[DFT-PBEsol] BaCaO6Zr2 (Imm2), lattice parameters set to BaCaTi2O6 values: mean distance to the closest neighbouring atom = 2.084 Å, ⟨d_NN⟩ (Zr site, 6-fold coordination) = 2.029 Å